Q: What does r²SCAN+U give for triclinic ZnMn₂GaO₆ in P1?
A: The cell volume per atom is 10 Å^3/atom.

Task: estimate the r²SCAN+rVV10 result for tetragonal ZnAu₂I₄ in I4̄2m.
Answer: cell volume per atom 34 Å^3/atom